Calculated properties

crystal & symmetry & case & method & integrated spin density summed over all Ga sites [electrons] & integrated spin density summed over all Hf sites [electrons] & integrated spin density summed over all In sites [electrons] & integrated spin density summed over all O sites [electrons] & integrated spin density summed over all Zn sites [electrons] \\
\hline
InGaZnO4 & P2/m & Hf on In's site next to a vacancy of In, Ga and Zn ordered in rows, charge -1, spin 1/2, on the In site with 6 O at a mean 2.19 Å and the In site with 6 O at a mean 2.19 Å, about C1 symmetry & DD-PBE0 on HSE06 geometries & 0.00 & 0.00 & -0.01 & 1.00 & 0.01 \\